{"formula": "La₆Mg₂P₃S₄", "sg": "No. 166", "xc": "r2SCAN+rVV10", "mass density [g/cm^3]": 4.98, "signed distance to the hull of all other phases (positive above) [meV per atom]": 27, "cohesive energy [eV per atom]": 5.42, "DOS at EF [per eV per atom]": 0.38}
{"formula": "Sc₂ZrN₂Se", "sg": "No. 164", "xc": "r2SCAN", "mass density [g/cm^3]": 5.64, "signed distance to the hull of all other phases (positive above) [meV per atom]": 88, "DOS at EF [per eV per atom]": 0.21}
{"formula": "K₂ZnV₂O₇", "sg": "No. 136", "xc": "r2SCAN+rVV10", "mass density [g/cm^3]": 3.07, "signed distance to the hull of all other phases (positive above) [meV per atom]": -12, "cohesive energy [eV per atom]": 5.21}
{"formula": "CaTc₂Ge₂", "sg": "No. 12", "xc": "PBEsol", "mass density [g/cm^3]": 7.07, "signed distance to the hull of all other phases (positive above) [meV per atom]": 78, "DOS at EF [per eV per atom]": 0.67}
{"formula": "CaY₄As₄Te", "sg": "No. 87", "xc": "r2SCAN", "mass density [g/cm^3]": 5.23, "cohesive energy [eV per atom]": 5.00, "DOS at EF [per eV per atom]": 0.02}
{"formula": "RuI₂", "sg": "No. 164", "xc": "r2SCAN+rVV10", "mass density [g/cm^3]": 6.92, "signed distance to the hull of all other phases (positive above) [meV per atom]": 52, "cohesive energy [eV per atom]": 3.28}
{"formula": "Cs₂HgCd₃Te₅", "sg": "No. 2", "xc": "r2SCAN", "mass density [g/cm^3]": 5.35, "signed distance to the hull of all other phases (positive above) [meV per atom]": 15, "cohesive energy [eV per atom]": 2.24}
{"formula": "Mo₁₉S₃₂", "sg": "No. 160", "xc": "r2SCAN+rVV10", "mass density [g/cm^3]": 4.96, "signed distance to the hull of all other phases (positive above) [meV per atom]": 173, "cohesive energy [eV per atom]": 4.93}
{"formula": "PbNd₃MgSb₃O₁₄", "sg": "No. 166", "xc": "r2SCAN", "mass density [g/cm^3]": 7.06, "signed distance to the hull of all other phases (positive above) [meV per atom]": -5}
{"formula": "Sc₃Si₅", "sg": "No. 189", "xc": "r2SCAN", "mass density [g/cm^3]": 3.42, "signed distance to the hull of all other phases (positive above) [meV per atom]": 28, "cohesive energy [eV per atom]": 5.05, "DOS at EF [per eV per atom]": 0.40}
{"formula": "MgGa₂SiAs₄", "sg": "No. 31", "xc": "r2SCAN+rVV10", "mass density [g/cm^3]": 4.45, "signed distance to the hull of all other phases (positive above) [meV per atom]": 17, "cohesive energy [eV per atom]": 3.53}
{"formula": "CsNiO₂", "sg": "No. 61", "xc": "r2SCAN+U", "mass density [g/cm^3]": 5.26, "signed distance to the hull of all other phases (positive above) [meV per atom]": 79}
{"formula": "Sc₃O₄", "sg": "No. 139", "xc": "r2SCAN", "mass density [g/cm^3]": 4.05, "cohesive energy [eV per atom]": 6.87, "DOS at EF [per eV per atom]": 0.214}
{"formula": "GaS", "sg": "No. 166", "xc": "r2SCAN", "mass density [g/cm^3]": 3.75, "signed distance to the hull of all other phases (positive above) [meV per atom]": 5, "cohesive energy [eV per atom]": 3.67, "observed": "GaS (hexagonal (lamellar), P63/mmc): density 3.86 g/cm³"}
{"formula": "CsInBr₄", "sg": "No. 62", "xc": "r2SCAN+rVV10", "mass density [g/cm^3]": 3.99, "cohesive energy [eV per atom]": 2.94}
{"formula": "Heusler Rh2MnSn", "sg": "Fm-3m", "xc": "r2SCAN", "mass density [g/cm^3]": 10.27, "signed distance to the hull of all other phases (positive above) [meV per atom]": -59, "DOS at EF [per eV per atom]": 0.51}
{"formula": "Ra₂ThAu₆", "sg": "No. 191", "xc": "r2SCAN", "mass density [g/cm^3]": 12.34, "signed distance to the hull of all other phases (positive above) [meV per atom]": 19, "cohesive energy [eV per atom]": 3.99, "DOS at EF [per eV per atom]": 0.65}
{"formula": "PtGe₂", "sg": "No. 58", "xc": "r2SCAN", "mass density [g/cm^3]": 10.64, "signed distance to the hull of all other phases (positive above) [meV per atom]": 16, "cohesive energy [eV per atom]": 4.80, "DOS at EF [per eV per atom]": 0.34}
{"formula": "TiZnAl₆", "sg": "No. 123", "xc": "r2SCAN", "mass density [g/cm^3]": 3.64, "signed distance to the hull of all other phases (positive above) [meV per atom]": 70, "cohesive energy [eV per atom]": 3.61, "DOS at EF [per eV per atom]": 0.48}
{"formula": "Ir2WO6", "sg": "P42/mnm", "xc": "r2SCAN", "mass density [g/cm^3]": 11.19, "signed distance to the hull of all other phases (positive above) [meV per atom]": 130, "cohesive energy [eV per atom]": 5.71, "DOS at EF [per eV per atom]": 0.11}
{"formula": "rock-salt SnP", "xc": "PBEsol", "mass density [g/cm^3]": 5.93, "signed distance to the hull of all other phases (positive above) [meV per atom]": 5, "DOS at EF [per eV per atom]": 0.31, "observed": "density 5.86 g/cm³ (NaCl type, high-pressure phase quenched to ambient, powder X-ray diffraction)"}
{"formula": "NdHfSi₄C₂N₅", "sg": "No. 9", "xc": "r2SCAN", "mass density [g/cm^3]": 5.90, "signed distance to the hull of all other phases (positive above) [meV per atom]": 43}
{"formula": "Sn₅VO₃", "sg": "No. 4", "xc": "r2SCAN", "mass density [g/cm^3]": 5.35, "signed distance to the hull of all other phases (positive above) [meV per atom]": 131, "cohesive energy [eV per atom]": 4.35, "DOS at EF [per eV per atom]": 0.02}
{"formula": "Y₂Au₃Al₅", "sg": "No. 72", "xc": "r2SCAN", "mass density [g/cm^3]": 7.75, "signed distance to the hull of all other phases (positive above) [meV per atom]": 7, "cohesive energy [eV per atom]": 4.38, "DOS at EF [per eV per atom]": 0.36}